DFT results

compound & symmetry & system & theory & calculated E$_{gap}$ [eV] \\
\hline
YNi3Au2 & P6/mmm & - & DFT (LDA) & 0.00 \\
Mg2ZnIn & Cmmm & on the lattice of Mg2AuIn & DFT-PBEsol & 0.00 \\
LuTiSbO6 & P312 & - & HISS & 5.44 \\
La$_{2}$InSn$_{3}$Al$_{4}$ & Amm2, no. 38 & on the lattice of La2InGa3Al4 & DFT (LDA) & 0.00 \\
Ti$_{2}$HfN$_{3}$ & Immm, no. 71 & on the lattice of Ti2NbN3 & DFT-HSE06 & 0.00 \\
anti-CdI2-type Ti$_{2}$O & - & - & PBEsol+U & 0.00 \\
Ba$_{4}$PoTe$_{3}$ & Pm$\bar{3}$m, no. 221 & +2.4% biaxial strain in the (001) plane & B3LYP & 2.71 \\
Be$_{4}$SO$_{3}$ & P$\bar{4}$3m, no. 215 & - & DFT-r2SCAN & 3.35 \\